Simulation summary

r²SCAN+D3(BJ) gives a sheet of Hf2SiAsTe2 (P-4m2) (1 layer) an E$_{form}$ of -0.79 eV per atom.